crystal  space group  case  functional  remark  result
alpha-quartz SiO2  P3221  Ge on Si's site next to interstitial Na, charge 0, spin 1/2, about C1 symmetry, nucleus: O with 1 Si at 1.60 Å, 1 Ge at 1.85 Å and 1 Na at 2.19 Å, 1.85 Å from the atom with the most spin  PBEsol on HSE06 geometries  this charge is never the stable one  ¹⁷O hyperfine coupling (Axx + Ayy + Azz)/3 -35.8 MHz; ¹⁷O anisotropic HFCC A_aniso (A∥ = A_iso + 2A_aniso) -5.06 MHz; ¹⁷O NQCC -5.78 MHz; Voronoi atomic spin population ρ 0.034 electrons
amorphous In-Zn oxide (In:Zn = 1:2)  -  O atom (bonded to 1 In and 3 Zn; 3.28 Å from the defect) at an O vacancy with two H 4.1 and 4.2 Å away (charge 0; as two H on metals; the missing O was bonded to 4 In; the metals nearest to the vacant site are In at 2.3 Å, In at 2.6 Å, In at 2.6 Å, In at 2.8 Å and Zn at 3.0 Å)  r²SCAN  such values missed their lab check; a learned potential made the glass  C_Q(¹⁷O) -2.35 MHz; asymmetry parameter of the nuclear quadrupole interaction 0.49
amorphous In-Ga-O with In:Ga = 3:1  -  O atom (bonded to 3 In at 2.09 to 2.23 Å), non-defective cell, melt-quench realization 5  LAK on r2SCAN geometries  such values missed their lab check; a learned potential made the glass  C_Q(¹⁷O) 1.62 MHz
first intermediate in the cleavage of the Mo–O bond of the MoO3 cluster model MoO2(OH)-OMoO2OH by HF2⁻ in water  -  2 further explicit waters, etchant at 1 mol/L, a path on which the metal first binds the new group; at this point: with the bond whole and a new group other than water on the metal  B3LYP-D4/C-PCM  -  length of the Mo–O bond to the leaving group 1.911 angstrom; Mo-F bond length (entering group) 1.931 angstrom; angle between the newly formed bond and the leaving-group bond 151 degrees
bare Ti(0001)  -  ordered monolayer of the amine C6H7N (R-NH2 → RNH2*, R = phenyl), 3.85 molecules per nm², 2 per cell  r2SCAN+rVV10 on rev-vdW-DF2 geometries  not checked against measurements; r2SCAN+rVV10's magnetism here may be an artefact  substrate work function before coating 4.63 eV
Ge vacancy near the SiO2/Ge(001) interface  -  2.0 Å into Ge from interface 1, 4-fold Ge-coordinated site  HSE  one site in one model; shallow levels aren't counted  stable charge state at the Ge VBM 0.00 e; equilibrium charge state at EF = EC in Ge -2 e
zinc-blende SeZn  F-43m  Ge substituting for Zn, charge state +2  GGA-PBEsol  -  onsite force constant Φii of the germanium atom along any direction 11.5 eV/Å²
θ-Al2O3  C2/m  interstitial Zr, in the lowest form on its migration path  HSE  a rival form or path lies close; not checked against measurements  algebraically smallest eigenvalue of Pij, the elastic dipole tensor, in the +2 charge state with EF at the valence-band edge (positive if the crystal expands) 25.3 eV; elastic dipole tensor, middle principal component, q = +2, EF at VBM, positive if the defect expands the lattice 31.9 eV; maximum eigenvalue of the elastic dipole tensor Pij for q = +2 and EF = E_VBM (positive = expansive) 37.0 eV
rutile O2Ti  -  complex of Al substituting for Ti and F substituting for O, charge -1, spin 1/2, about C1 symmetry, nucleus: Ti with 6 O at 1.88 to 2.06 Å, 2.89 Å from the atom with the most spin  DD-PBE0 on HSE06 geometries  -  Voronoi atomic spin population ρ 0.100 electrons
gaseous Ti(NCO)(NMe2)3  -  name: tris(dimethylamido)(isocyanato)titanium  ωB97M-V//ωB97X-D3(BJ)  not checked against measurements  first vertical ionization energy 8.23 eV; adiabatic ionization energy 7.38 eV; adiabatic electron affinity (AEA) 1.01 eV; vertical detachment energy of the anion 1.67 eV
Ni  Fm-3m  free-standing 0.59 nm diameter [100] nanowire, 9 atoms per repeat  RPBE on rescaled PBEsol geometries  this method missed its lab check on elements' work functions  WF 4.12 eV
ordered Hf0.5Zr0.5O2  Pc  complex of Al substituting for Hf and Si substituting for Hf, polar orthorhombic phase, Hf and Zr in alternate (001) planes, charge 0, spin 1/2, about C1 symmetry, nucleus: Zr with 7 O at 2.05 to 2.32 Å, 3.44 Å from the atom with the most spin  PBEsol on HSE06 geometries  a lower, rearranged state exists; the isotropic part is numerically unsure by about 3 MHz; the isotropic part lacks core polarization  ⁹¹Zr isotropic hyperfine coupling constant 3.69 MHz
vacant O site near the boundary between non-crystalline Y2O3 and non-crystalline SiO2  -  a-Y2O3, 2.7 Å from interface 1, 4-Y-bonded site, EF at a-Y2O3 VBM, chemical potential from the O2 molecule  r²SCAN  one site in one model; not checked against measurements  formation energy, charge state 0 6.59 eV; formation energy, charge state -1 10.22 eV
protonolysis channel of the gas-phase Al(CH3)2Cl + CH3C(O)OH reaction leading to Al(CH3C(O)O)(CH3)Cl + CH4  -  -  r2SCAN-D4//ωB97X-D3(BJ)  the same calculation in ωB97M-V missed its lab check on activation energies  H(TS) − H(separated reactants) at 298 K on the singlet (S = 0) surface -103.6 kJ mol⁻¹
periodic (001) heterostructure of alternating SrTiO3 and CaTiO3 perovskite layers  -  1/3 SL, zero-stress cell, space group 26 (Pmc2₁), pseudocubic frame, a ≤ b  GGA-PBEsol  the same calculation in r2SCAN+rVV10 missed its lab check; omits the quantum motion that keeps real SrTiO3 non-polar  a-axis soft-mode frequency 68 1/cm; polar soft-mode frequency ωSM along b 68 1/cm; frequency of the c-polarised soft phonon 67 1/cm; Δε_soft/ε_ion along a 0.26; soft-mode fraction of the ionic dielectric constant along b 0.26; ratio of the soft-mode dielectric strength to the ionic permittivity along c 0.96
gas-phase reaction Hf(OMe)3(OSiMe3) → Hf(OMe)3 + OSiMe3  -  -  a collision-limit estimate on CCSD(T)//PBE0-D3(BJ)  not checked against measurements  upper bound on log10(k∞/s⁻¹) at 200 °C -43.9; upper bound on log10(k∞/s⁻¹) at 300 °C -32.6; upper bound on log10(k∞/s⁻¹) at 400 °C -24.7